First-principles data

formula & system & theory & remark & initial-state Ga 1s core-level binding energy shift relative to the Ga average in the defect-free film [eV] & initial-state ΔBE(Ga 1s) vs. the same atom without the defect [eV] \\
\hline
amorphous InGaZnO4 & Ga atom (bonded to 5 O; to 6 O without the defect; 2.08 Å from the defect) at an O vacancy (charge +2; the missing O was bonded to 1 In, 1 Ga and 1 Zn; nearest metals Ga at 2.1 Å, Zn at 2.1 Å, In at 2.5 Å, Ga at 3.0 Å and Zn at 3.4 Å) & r²SCAN & not checked against measurements; a learned potential made the glass; without the cell's charged background, about 0.2 eV higher per unit of positive charge; with the core hole its sign may differ & 0.23 & 0.69 \\